Calculated properties

crystal & space group & system & experimental value & method & remark & specific surface energy [J m⁻²] \\
\hline
(102)-oriented FeGa surface & #62 & - & - & DFT (r2SCAN) & - & 1.19 \\
ScAgSn & F-43m & (110) surface & - & DFT (r2SCAN) & - & 1.35 \\
PdAg2S & Cmcm & (530) surface & - & r2SCAN+rVV10 & - & 0.96 \\
(101)-oriented Na$_{2}$MgMn$_{2}$P$_{2}$F$_{2}$ surface & #139 & - & - & DFT (r2SCAN) & - & 1.01 \\
cubic SrF2 & Fm-3m & (110) surface & SrF2 (fluorite, Fm-3m): surface energy = 0.356 J/m² (controlled cleavage) & DFT (r2SCAN) & - & 0.59 \\
(001)-oriented SrO$_{2}$ surface & #5 & - & - & DFT (r2SCAN) & - & 0.11 \\
(100)-oriented LiAlGeSe$_{4}$ surface & #82 & - & - & DFT (r2SCAN) & - & 0.49 \\
(001)-oriented K$_{8}$MnGa$_{7}$O$_{16}$(OH)$_{4}$ surface & #1 & spin-restricted & - & DFT (r2SCAN) & - & 0.15 \\
(10$\bar{2}$)-oriented Ag$_{3}$CuTeS surface & #11 & - & - & r2SCAN+rVV10 & - & 0.45 \\
(201)-oriented NaIn$_{3}$ surface & #62 & - & - & DFT (r2SCAN) & perhaps lowered by a distortion & 0.44 \\
(101)-oriented LiSi$_{2}$O$_{3}$N surface & #7 & - & - & DFT (r2SCAN) & may be polar & 1.54 \\
(01$\bar{1}$5)-oriented PtGaAl surface & #166 & - & - & DFT (r2SCAN) & - & 1.30 \\
(10$\bar{1}$0)-oriented Ta$_{2}$Co$_{9}$Si surface & #164 & - & - & DFT (r2SCAN) & - & 2.48 \\
MnThN3 & Pm-3m & (210) surface & - & DFT (PBEsol) & perhaps lowered by a distortion & 0.78 \\
(101)-oriented Mn$_{3}$Pd surface & #115 & - & - & DFT (r2SCAN) & - & 1.71 \\
(116)-oriented MnFe$_{2}$IrB$_{2}$ surface & #109 & - & - & DFT (r2SCAN) & - & 2.45 \\